First-principles data

Task: estimate the optB88-vdW result for Zr$_2$Sc$_2$O$_7$ [C2/m, monoclinic] (remark: doubtful).
Answer: harmonic average of the effective mass of holes over crystal directions 2.529 m_0

Task: estimate the HISS result for a $\mathrm{Ag_{Mg}}$ center in Au$_2$MgF$_8$ [P2$_1$/c, monoclinic] (1 out of 4).
Answer: theoretical electronic gap between occupied and empty levels 3.559 eV, total spin magnetic moment of the cell 1 μB and largest atomic spin magnetic moment 0.735 μB

Q: What does DFT-PBEsol give for In$_2$Ni$_3$Co$_3$ [Fmmm, orthorhombic]?
A: The magnetic moment is 0.61 Bohr magnetons per atom.

Q: What does DFT-r2SCAN give for a $\mathrm{V_{W}}^{×}$ center in CrMoW$_2$N$_4$ [P-6m2, hexagonal] (32 atoms per supercell)?
A: The average outward movement of the atoms coordinating the defect site is -0.013 angstrom and the maximum host-atom displacement Δr$_{max}$ is 0.116 angstrom.